| Crystal | Symmetry | Case | Method | Remark | Result |
|---|---|---|---|---|---|
| Ca4SnTe5 | No. 139 | at 6 GPa | r2SCAN | - | harmonic average of the effective mass of holes over crystal directions 0.068 m₀ |
| C4H4I2 | P-1 | - | MS-PBEl | doubtful | harmonic average of the effective mass of holes over crystal directions 3.118 m₀ |
| YAlN2 | No. 12 | - | r2SCAN | - | harmonic average of the effective mass of holes over crystal directions 0.420 m₀ |
| AlGaS2 | Cm | on the lattice of AlGaSe2 | r2SCAN+D3(BJ) | - | harmonic average of the effective mass of holes over crystal directions 0.833 m₀ |
| SnGaBO4 | No. 62 | - | revTPSS | - | harmonic average of the effective mass of holes over crystal directions 1.778 m₀ |
| SnSi2O6 | No. 21 | at 5 GPa | PBEsol | doubtful | harmonic average of the effective mass of holes over crystal directions 1.672 m₀ |
| Cu4Zn2SiGeS8 | C2 | +2% uniaxial strain along [010] | PBEsol | - | harmonic average of the effective mass of holes over crystal directions 0.589 m₀; total energy per atom referenced to zero strain 1.363 meV atom⁻¹; applied uniaxial stress (σ > 0 for tension) 1.284 GPa |
| Rb2MgBr2Cl2 | No. 139 | on the lattice of Cs2MgBr2Cl2 | r2SCAN+SOC | doubtful | harmonic average of the effective mass of holes over crystal directions 3.264 m₀ |
| LaBiCu2O4 | P-3m1 | - | r2SCAN | - | harmonic average of the effective mass of holes over crystal directions 2.317 m₀; G_Hill 23.06 GPa; Hill-averaged Young's modulus 64.65 GPa; elastic modulus C11 154.1 GPa; elastic modulus C12 71.77 GPa |
| Na2SiMoN4 | I-4 | - | LDA | doubtful | harmonic average of the effective mass of holes over crystal directions 1.573 m₀ |
| CSe2 (carbon diselenide) | No. 136 | +2.25% shear strain between [110] and [001] | rVV10 | doubtful | harmonic average of the effective mass of holes over crystal directions 0.955 m₀ |
| Cs2ThBr6 | No. 225 | - | HSE06 | doubtful | harmonic average of the effective mass of holes over crystal directions 1.737 m₀ |
| Ba2Ag4Sn2SeS5Te2 | No. 1 | - | HLE16 | - | harmonic average of the effective mass of holes over crystal directions 0.656 m₀ |
| In2TeSe | No. 186 | - | r2SCAN+D3(BJ) | - | harmonic average of the effective mass of holes over crystal directions 0.184 m₀ |
| COTe | R3m | at 1 GPa | HLE17 | - | harmonic average of the effective mass of holes over crystal directions 1.751 m₀ |
| Mg8SSe7 | No. 156 | - | LDA | - | harmonic average of the effective mass of holes over crystal directions 0.654 m₀ |